At the r2SCAN+DMFT at 600 K with no U on the anions level, anti-CdI2-type dititanium monoxide shows a conductivity spectral weight from 0 to 0.5 eV in DMFT, normalised to its band-theory value of 90 %, a visible light transmittance of a 10 nm metal film (DMFT) of 28 %, an α_sol (flat surface, DMFT) of 45.7 %, a DMFT-calculated linear absorption coefficient for 5000 nm light of 32.1 per μm, a 5000 nm optical reflectivity within DMFT of 91 % and a paramagnetic gap from the DMFT optics calculation of 0.0 eV.

At the derived from displacements and Berry phases for the dielectric response (r2SCAN+U+rVV10) level, inverse trirutile Cr2WO6 [P42/mnm] shows a lowest polar transverse optical phonon frequency ωTO of 248 1/cm.